Simulation summary

Compound  Symmetry  System  experiment  Functional  Remark  Result
MgTaRu₂  P4/mmm, #123  -  -  HSE06  without LO-TO splitting  highest phonon wavenumber at q = 0 (without LO–TO splitting) 326 cm⁻¹
YIn₂AlSb₄  I4/mmm, #139  -  -  SCAN+rVV10  doubtful: it includes the strain energy of another functional's geometry  E_form -0.23 eV/atom
EuAuBi  P63/mmc  -  -  HSE06  -  net spin moment 2.33 Bohr magnetons per atom
Cu₂HgSnSSe₃  Amm2, #38  -  -  LDA  doubtful: it includes the strain energy of another functional's geometry  total-energy difference E − E(ordered Cm) 44.37 meV/atom
Nb₂Se  P4/nmm, #129  -2% biaxial strain in the (001) plane  -  r²SCAN+D3(BJ)  -  electronic DOS in a window of about ±0.2 eV centered on the Fermi energy 0.678 states/eV per atom; energy difference ΔE with respect to the unstrained lattice 16.97 meV/atom; average in-plane stress (tensile positive) -7.081 GPa
33R-SiC  -  -1.2% biaxial strain in the (10-10) plane  unstrained SiC (phase not stated): electron mass 0.6 m_e  GGA-PBEsol  -  electron band mass 0.48 m_e
BaPbSn₂O₆  Pmm2, #25  -3% biaxial strain in the (010) plane  -  r²SCAN  -  m_h* (harmonic average over directions) 1.377 m_e; energy difference ΔE with respect to the unstrained lattice 28.73 meV/atom; average in-plane stress (tensile positive) -11.23 GPa
HfAgSi2  P4/nmm  on the lattice of HfCuSi2  -  SevenNet-l3i5 (machine-learned potential)  -  G_H 59.90 GPa; E_Hill 164.1 GPa; elastic stiffness constant C11 308.5 GPa; elastic stiffness constant C12 267.0 GPa; elastic stiffness constant C13 146.0 GPa; elastic stiffness constant C33 238.7 GPa
SnNi₂SeS₂  C2/m, #12  -  -  GGA-PBEsol  -  cell volume per atom 17.0 Å^3/atom
Y₃PtAg₂  P4/mmm, #123  -  -  GGA-PBEsol  -  elastic stiffness constant C33 121.7 GPa; elastic stiffness constant C44 38.82 GPa; VRH Poisson's ratio 0.319; longitudinal acoustic velocity (polycrystalline average) 3.996 km s⁻¹; shear sound speed (polycrystalline) 2.061 km s⁻¹; Debye temperature from elastic wave velocities 244.7 K
Hf₆AlGaN₂  Amm2, #38  -  -  r²SCAN  -  a 8.754 Å; cell parameter along the b axis 3.316 Å; c-axis lattice parameter 11.29 Å; calculated density 12.12 g/cm3; avg. NN distance r_NN 2.351 Å; shortest Hf nearest-neighbour distance 2.233 Å
C18H8N4O2  C2/m  at 2 GPa  -  r²SCAN+D4  -  m_h* (harmonic average over directions) 1.738 m_e